## EuBi₃O₄Cl₃ (#107), Eu-151 Moessbauer spectrometry
r2SCAN+rVV10 results
isomer shift at Eu nuclei (EuF₃ standard): -8.1 mm/s

## SrCaSbF₂ (#107)
r2SCAN results
calculated fundamental gap including spin–orbit effects: 0.00 eV

## Li₃BiO₄ (#136)
r2SCAN + SOC results
r2SCAN band gap with spin-orbit coupling: 1.83 eV

## PdAlSi (#216)
r2SCAN results
incompressibility: 141 GPa